Calculated properties

crystal; space group; functional; result
rhombohedral HgGa4As4S; R3m, no. 160; DFT (r2SCAN); "one-dimensional r.m.s. amplitude of vibration of mercury atoms at 0 K 0.045 Å; one-dimensional r.m.s. amplitude of vibration of gallium atoms at 0 K 0.043 Å; one-dimensional r.m.s. amplitude of vibration of arsenic atoms at 0 K 0.041 Å; one-dimensional r.m.s. amplitude of vibration of sulfur atoms at 0 K 0.052 Å"
CdZn2Se3; Cc; r2SCAN+rVV10; "one-dimensional r.m.s. amplitude of vibration of cadmium atoms at 0 K 0.046 Å; one-dimensional r.m.s. amplitude of vibration of zinc atoms at 0 K 0.049 Å; one-dimensional r.m.s. amplitude of vibration of selenium atoms at 0 K 0.043 Å"
Cu2SnS2; Pm; DFT (r2SCAN); "one-dimensional r.m.s. amplitude of vibration of copper atoms at 0 K 0.063 Å; one-dimensional r.m.s. amplitude of vibration of tin atoms at 0 K 0.047 Å; one-dimensional r.m.s. amplitude of vibration of sulfur atoms at 0 K 0.058 Å"
rhombohedral Ni2ZrSnO6; R3, no. 146; r2SCAN+U; "one-dimensional r.m.s. amplitude of vibration of nickel atoms at 0 K 0.039 Å; one-dimensional r.m.s. amplitude of vibration of zirconium atoms at 0 K 0.033 Å; one-dimensional r.m.s. amplitude of vibration of tin atoms at 0 K 0.030 Å; one-dimensional r.m.s. amplitude of vibration of oxygen atoms at 0 K 0.053 Å"
In(NO3)3; Cc; DFT (r2SCAN); "one-dimensional r.m.s. amplitude of vibration of indium atoms at 0 K 0.041 Å; one-dimensional r.m.s. amplitude of vibration of nitrogen atoms at 0 K 0.061 Å; one-dimensional r.m.s. amplitude of vibration of oxygen atoms at 0 K 0.076 Å"
HgZn2Se3; Cc; r2SCAN+rVV10; "one-dimensional r.m.s. amplitude of vibration of mercury atoms at 0 K 0.046 Å; one-dimensional r.m.s. amplitude of vibration of zinc atoms at 0 K 0.050 Å; one-dimensional r.m.s. amplitude of vibration of selenium atoms at 0 K 0.043 Å"
rhombohedral HgIn4P4S; R3m, no. 160; r2SCAN+rVV10; "one-dimensional r.m.s. amplitude of vibration of mercury atoms at 0 K 0.047 Å; one-dimensional r.m.s. amplitude of vibration of indium atoms at 0 K 0.041 Å; one-dimensional r.m.s. amplitude of vibration of phosphorus atoms at 0 K 0.050 Å; one-dimensional r.m.s. amplitude of vibration of sulfur atoms at 0 K 0.054 Å"
monoclinic Cu2ZnSiSeS3; Cm, no. 8; DFT (r2SCAN); "one-dimensional r.m.s. amplitude of vibration of copper atoms at 0 K 0.052 Å; one-dimensional r.m.s. amplitude of vibration of zinc atoms at 0 K 0.048 Å; one-dimensional r.m.s. amplitude of vibration of silicon atoms at 0 K 0.047 Å; one-dimensional r.m.s. amplitude of vibration of selenium atoms at 0 K 0.041 Å; one-dimensional r.m.s. amplitude of vibration of sulfur atoms at 0 K 0.049 Å"
monoclinic Ag2In2Se3S; C2, no. 5; r2SCAN+rVV10; "one-dimensional r.m.s. amplitude of vibration of silver atoms at 0 K 0.058 Å; one-dimensional r.m.s. amplitude of vibration of indium atoms at 0 K 0.044 Å; one-dimensional r.m.s. amplitude of vibration of selenium atoms at 0 K 0.047 Å; one-dimensional r.m.s. amplitude of vibration of sulfur atoms at 0 K 0.056 Å"
monoclinic Mn6OF11; C2, no. 5; r2SCAN+U; "one-dimensional r.m.s. amplitude of vibration of manganese atoms at 0 K 0.045 Å; one-dimensional r.m.s. amplitude of vibration of oxygen atoms at 0 K 0.066 Å; one-dimensional r.m.s. amplitude of vibration of fluorine atoms at 0 K 0.067 Å"
trigonal MgRu2O6; P321, no. 150; DFT (r2SCAN); "one-dimensional r.m.s. amplitude of vibration of magnesium atoms at 0 K 0.047 Å; one-dimensional r.m.s. amplitude of vibration of ruthenium atoms at 0 K 0.029 Å; one-dimensional r.m.s. amplitude of vibration of oxygen atoms at 0 K 0.051 Å"
La2Ti2O5Se2; C2/m; DFT (r2SCAN); "one-dimensional r.m.s. amplitude of vibration of lanthanum atoms at 0 K 0.034 Å; one-dimensional r.m.s. amplitude of vibration of titanium atoms at 0 K 0.041 Å; one-dimensional r.m.s. amplitude of vibration of oxygen atoms at 0 K 0.059 Å; one-dimensional r.m.s. amplitude of vibration of selenium atoms at 0 K 0.041 Å"
AgMnInTe3; Cm; r2SCAN+rVV10; "one-dimensional r.m.s. amplitude of vibration of silver atoms at 0 K 0.055 Å; one-dimensional r.m.s. amplitude of vibration of manganese atoms at 0 K 0.054 Å; one-dimensional r.m.s. amplitude of vibration of indium atoms at 0 K 0.045 Å; one-dimensional r.m.s. amplitude of vibration of tellurium atoms at 0 K 0.044 Å"
monoclinic Mg2ZnTe3; Cc, no. 9; r2SCAN+rVV10; "one-dimensional r.m.s. amplitude of vibration of magnesium atoms at 0 K 0.063 Å; one-dimensional r.m.s. amplitude of vibration of zinc atoms at 0 K 0.051 Å; one-dimensional r.m.s. amplitude of vibration of tellurium atoms at 0 K 0.043 Å"
orthorhombic Ba2OS; Pmn2_1, no. 31; r2SCAN+rVV10; "one-dimensional r.m.s. amplitude of vibration of barium atoms at 0 K 0.040 Å; one-dimensional r.m.s. amplitude of vibration of oxygen atoms at 0 K 0.072 Å; one-dimensional r.m.s. amplitude of vibration of sulfur atoms at 0 K 0.056 Å"
rhombohedral ordered MgSe0.75S0.25; R3m, no. 160; r2SCAN+rVV10; "one-dimensional r.m.s. amplitude of vibration of magnesium atoms at 0 K 0.060 Å; one-dimensional r.m.s. amplitude of vibration of selenium atoms at 0 K 0.047 Å; one-dimensional r.m.s. amplitude of vibration of sulfur atoms at 0 K 0.055 Å"